[r2SCAN+SOC] trigonal zirconium titanium vanadium germanide Zr3TiVGe3 [P-31m, no. 162], Sb-for-Ge substitution (Sb(Ge)), on 1 of 12 sublattice sites (remark: doubtful: it includes the strain energy of another functional's geometry): substitution energy = 0.60 eV
[HSE03] BaCaSn [Pnma], (001) surface, 4.8 Å film: ionization energy = 2.27 eV
[DFT-LDA] tetragonal yttrium niobium silicide YNbSi [I4/mmm, no. 139]: density of states within about 0.2 eV of the Fermi level = 1.143 states/eV per atom
[HSE06 hybrid DFT] orthorhombic Na2ZnGe2Se6 [Fmmm, no. 69], Cd-for-Zn substitution (Cd(Zn)), on 1 of 4 sublattice sites: computed widest gap near the Fermi level = 2.440 eV, computed gap between filled and empty levels = 2.440 eV; vs experiment: undoped Na2ZnGe2Se6 (tetragonal): band gap = 2.36 eV
[r2SCAN meta-GGA] orthorhombic Hf4SiC2 [Cmcm, no. 63]: elastic Debye temperature = 416.9 K
[TM] YZn3, (001) film, about 10 Å thick, with Hg for the outermost Zn: density of states within about 0.2 eV of the Fermi level = 0.547 states/eV per atom
[GGA-PBEsol] orthorhombic hafnium iron boride HfFeB4 [Cmmm, no. 65]: lowest optical phonon at the zone centre (negative if imaginary) = 122.6 cm⁻¹
[OFR2] LaRhNiSnAs [P4/nmm]: density of states within about 0.2 eV of the Fermi level = 0.613 states/eV per atom
[SevenNet-l3i5 (machine-learned potential)] tetragonal Hf2Zr2Ir2CoNi [P-4m2, no. 115]: energy of mixing from HfZrIrCo and HfZrIrNi in the F-43m structure = -5.204 meV/atom
[r2SCAN meta-GGA] Ca4IrPt [C2/c]: lattice constant a = 9.147 Å, lattice constant b = 13.28 Å, lattice constant c = 6.327 Å, density = 5.652 g/cm³, mean distance to the nearest neighbour = 2.915 Å, β of the conventional cell = 123.1 °
[PET-MAD-S 1.6 (machine-learned potential)] monoclinic nickel niobium sulfide NiNb2S6 [C2/m, no. 12], neutral S vacancy (V(S)) (next to 2 Nb and 1 Ni), pure-element reservoirs, 27-atom supercell (remark: doubtful: it includes the strain energy of another functional's geometry): formation energy = 2.18 eV
[r2SCAN meta-GGA] monoclinic Pb4SnS3Se2 [Cm, no. 8], (010) slab, film 6.3 angstroms in thickness: ionization energy = 4.50 eV
[MVS] tetragonal Ta-Co-Ni compound TaCoNi [I4mm, no. 107]: density of states within about 0.2 eV of the Fermi level = 0.996 states/eV per atom, mean Fermi velocity = 1.718 10⁵ m/s, spin polarisation near the Fermi level = -52.44 %, largest spin moment on one atom = 1.053 μB
[optPBE-vdW] Ca3RhIn3Ge2, (10-10) film, about 13 Å thick (on the ordered crystal's own axes), with Sr for the outermost Ca: work function = 2.99 eV
[DFT-LDA] Mg2ZrAgAuGa2 [P2/m]: reflectance at 589 nm = 50.30 %, refractive index at 589 nm = 3.406, refractive index at 193 nm = 0.899, extinction coefficient at 193 nm = 1.839
[DFT-LDA] rhombohedral mercury zinc selenide HgZn5Se6 [R3, no. 146], neutral Hg on the Se site (Hg(Se)) (site 3 of 4), pure-element reservoirs, 24-atom supercell (remark: doubtful: it includes the strain energy of another functional's geometry): formation energy = 4.23 eV
[r2SCAN meta-GGA] tetragonal V-Rh-Ga compound V2RhGa [I4/mmm, no. 139], In-for-Ga substitution (In(Ga)), on 1 of 8 sublattice sites: lattice constant a = 4.145 Å, lattice constant c = 12.67 Å, mean distance from the doped site to its 14 nearest neighbours = 2.832 Å, change in volume per atom = 1.466 %
[DFT-LDA] tetragonal barium gold zinc silicide BaAuZn2Si [I4mm, no. 107] (remark: doubtful: it includes the strain energy of another functional's geometry): formation energy = -0.42 eV per atom
[HISS] monoclinic SnGe8C [Cm, no. 8]: density of states within about 0.4 eV of the Fermi level = 0.050 states/eV per atom
[r2SCAN+D3(BJ)-ATM] rhombohedral Au-Sn compound Au5Sn [R32, no. 155], Lu-for-Au substitution (Lu(Au)) (next to 10 Au and 2 Sn), on 1 of 20 sublattice sites: density of states within about 0.4 eV of the Fermi level = 0.305 states/eV per atom
[HSE06 hybrid DFT] trigonal Ta-W-Mo compound Ta2W3Mo4 [P-3m1, no. 164], (11-20) slab, film 6.7 angstroms in thickness: density of states within about 0.2 eV of the Fermi level = 0.704 states/eV per atom
[r2SCAN meta-GGA] rhombohedral Mg-Sc-Au-Al compound MgScAu4Al2 [R-3m, no. 166], neutral Au on the Sc site (Au(Sc)), 32-site supercell: density of states within about 0.4 eV of the Fermi level = 0.312 states/eV per atom
[r2SCAN meta-GGA] tetragonal ordered SrMg0.8Zn0.2 [P4/mmm, no. 123]: lattice constant a = 4.043 Å, lattice constant c = 21.50 Å
[BEEF-vdW] trigonal ordered Hf0.5Zr0.5SnSe4 [P3m1, no. 156], Sb-for-Se substitution (Sb(Se)) (site 7 of 8), on 1 of 32 sublattice sites (remark: doubtful: the moment doesn't fit the electron count, so bands are partly filled on this k-mesh): net spin moment of the cell = 0.738 μB, largest spin moment on one atom = 0.135 μB